Within HSE06 on r2SCAN geometries, an O atom (bonded to 2 Ga and 1 Zn; 2.64 Å from the defect) at an O vacancy holding two H (charge +2; as one H on metal and a hydroxyl; the missing O was bonded to 1 In, 1 Ga and 1 Zn; nearest metals Zn at 1.9 Å, In at 2.1 Å, Ga at 2.7 Å, Zn at 3.4 Å and Zn at 3.4 Å) in low-density amorphous InGaZnO4 (5.53 g/cm³) (remark: such values missed their lab check; a learned potential made the glass) is found to have a ¹⁷O NMR quadrupolar coupling parameter C_Q of 6.04 MHz.